Calculated properties

[transition-state theory on r2SCAN+rVV10] a-HfO2 with an OH site density of 6.7 sites/nm², reaction O-H* + EtI → O-C2H5* + HI (EtI = iodoethane), in-plane cell area 1.19 nm², pressure of the gas 10 Pa (remark: this method missed its lab check on sticking probabilities; one patch of a glass that a learned potential made; the saddle may be that of another motion): kB T² d ln k/dT for the reaction from the adsorbed state at 250 °C = 1.05 eV, log10(ν / s⁻¹) of the reaction out of the adsorbed state at 250 °C = 12.0, log10 of the rate constant from the adsorbed state in s⁻¹ at 250 °C = 1.9, common logarithm of the rate coefficient for the reverse process (per second) at 250 °C = 7.6, log10 of the reaction probability per impingement at T = 250 °C = -7.4
[rev-vdW-DF2] a-SiO2 terminated by OH at an areal density of 4.1 nm⁻², band of the rock of CH2 bonded to C and Si (mixed with the rock of CH3 bonded to C; one mode per cell) at the reacting site after the step O-H* + Si(nPr)Cl3 → O-Si(nPr)Cl2* + HCl, cell covering 1.5 square nanometres (remark: not checked against measurements; one small patch, and a learned potential made the glass; the product may have lower forms): IR intensity per cell with the field normal to the surface = 0.3 km/mol
[ωB97M-V/SMD//B3LYP-D4] Si-Ge bond oxidation in SiGe (modeled as a Si(SiH3)2(OH)-GeH3 cluster) by peracetic acid (PAA) in aqueous solution, stepwise oxidative pathway, 1 M etchant, 3 added explicit waters (remark: this method missed its lab check): ΔE_elec of the reactant complex vs. separated reactants = -42.5 kJ/mol, E_elec rel. to isolated reactants (TS1, Si-O formation, 2 × H transfer) = 19.0 kJ/mol, electronic energy ΔE of the addition intermediate referenced to the free reactants = 12.5 kJ/mol, electronic energy of the second transition state relative to the separated reactants (Ge-O forms, Si-Ge breaks and O-O breaks) = 24.9 kJ/mol, Eel(product complex) − Eel(separated reactants) = -493.3 kJ/mol
[HSE06 on r2SCAN geometries] amorphous In-Ga-Zn oxide (In:Ga:Zn = 1:1:4), H atom (of a hydroxyl; nearest O at 0.983 and 1.82 Å; its O has Ga at 1.91 Å (which has 4 O), Zn at 2.06 Å (3 O), Zn at 2.46 Å (5 O)) at interstitial H (charge -1; as a hydroxyl; nearest metals Ga at 2.4 Å, Zn at 2.5 Å, Zn at 2.6 Å, Ga at 2.8 Å and Ga at 3.0 Å) (remark: such values missed their lab check, which had only other elements; a learned potential made the glass; it may ionize in a larger cell; metals trap two of the electrons, and in HSE06 such forms are almost never as stable as charge +1): nuclear quadrupole coupling constant C_Q of ²H = 0.239 MHz, electric field gradient asymmetry parameter = 0.04
[r2SCAN ΔSCF on r2SCAN+rVV10 geometries] bare (110) face of RuAl, surface Ru atom (bonded to H, 6 Al and 4 Ru, and to Si of the adsorbate; 0.1 Å above the adsorbate-free surface's top heavy atom; one of 2 alike) beside reacted SiH2(NMe2)2 (split into C4H12N2Si (on Al and Ru) and 2 × H (on Ru)), adsorbed at an areal density of 1.00/nm² (remark: its lab check passed, but had no case like this; its calibration, in a metal, may not carry over; other products may be lower): Ru 3d5/2 BE (vs. EF, one-point calibration to experiment) = 278.91 eV
[r²SCAN] O impurity at the Σ5 (210)[001] symmetric tilt grain boundary in face-centered cubic Rh, most favorable interstitial site, 1 solute per 0.81 nm² of boundary (remark: this method missed its lab check): solute segregation energy, referenced to an interstitial site in bulk Rh (negative values favour segregation) = -1.50 eV
[rev-vdW-DF2] Ge(100)-(2×1):H with one H bonded to each Ge of every dimer, band of the twist of CH2 bonded to C and N (3 modes per cell) at the reacting site after the step Ge-H* + Hf(NEtMe)4 → Ge-Hf(NEtMe)3* + HNEtMe, cell covering 1.3 square nanometres (remark: not checked against measurements; the product may have lower forms): IR intensity per cell with the field normal to the surface = 1.4 km/mol
[r²SCAN] P42/nmc HfO2 containing 3.12 cation% La, 3.12 cation% Sc and compensating vacancies on 1.56% of O sites, 0 GPa, Hf30LaScO63 quasirandom supercell, single configuration (remark: not checked against measurements; the tetragonal cell is distorted, and is tetragonal only on average): min(apc, bpc, cpc) = 5.093 Å, intermediate pseudocubic lattice parameter = 5.097 Å, longest edge of the pseudocubic cell = 5.179 Å